Simulation summary

formula & symmetry & functional & formation energy per atom [eV atom⁻¹] \\
\hline
W3MoSe4S4 & P-6m2 & r2SCAN+rVV10 & -0.77 \\
MnVF$_{6}$ & P$\bar{1}$, triclinic & r2SCAN+U & -3.02 \\
C$_{16}$H$_{30}$CrO$_{4}$P$_{2}$ & P$\bar{1}$, triclinic & r2SCAN+rVV10 & -0.30 \\
Rb$_{2}$K$_{2}$PdO$_{4}$ & C2/m, monoclinic & DFT-r2SCAN & -1.12 \\